DFT results

Calculations on Ba3 In2 Te4 (P-3m1, #164) with r2SCAN+rVV10 yield a bulk modulus of 30 GPa.

With r²SCAN, we obtain for Mo1 Pt2 (0 1 3) (Immm, #71) a surface energy of 2.42 J/m2.